orthorhombic rubidium chromium phosphide (Rb7CrP4) in Pmn21
functional: DFT-PBE
lattice constant a: 10.51 Å
lattice constant b: 9.473 Å
lattice constant c: 8.506 Å

Ag3Bi2SbS6 in P-3m1, at 3 GPa
functional: DFT-PBE
lattice constant a: 3.979 Å
lattice constant c: 18.59 Å
density: 6.878 g/cm³
mean distance to the nearest neighbour: 2.752 Å
shortest distance from Bi to its first shell of neighbours: 2.827 Å
longest distance from Bi to its first shell of neighbours: 2.828 Å

rhombohedral Ti6VC2N5 in R3m, (0001)-plane biaxial strain: +1%
functional: DFT-PBEsol
lattice constant a: 3.012 Å
lattice constant c: 50.65 Å
density: 5.410 g/cm³
mean distance to the nearest neighbour: 2.102 Å
shortest distance from V to its first shell of neighbours: 2.061 Å
longest distance from V to its first shell of neighbours: 2.102 Å

Cd4S2SeTe in Pm, at 0.5 GPa
functional: DFT-PBEsol
lattice constant a: 6.991 Å
lattice constant b: 4.273 Å
lattice constant c: 7.389 Å
density: 5.419 g/cm³
mean distance to the nearest neighbour: 2.567 Å
shortest distance from Te to its first shell of neighbours: 2.741 Å